Calculated properties

IrCo3Ni [R3m], (11-20) surface, 5.1 Å film; r²SCAN; magnetization M: 1.5 μB per atom
Co2In4Sc3 [P-6], Mn_Co defect (6-fold site), 1/6 substitution; SOGGA11; N(E) within ~0.4 eV of E_F: 0.624 states/eV per atom; spin polarization near the Fermi level: -21.47 %; net spin magnetic moment per cell: 3.722 Bohr magnetons; maximum spin magnetic moment on a single atom: 3.199 Bohr magnetons